Computed values

Task: estimate the PBEsol result for CsAgCdTe2 (cesium silver cadmium telluride) [I-4m2].
Answer: Debye temperature derived from elastic moduli 109.6 K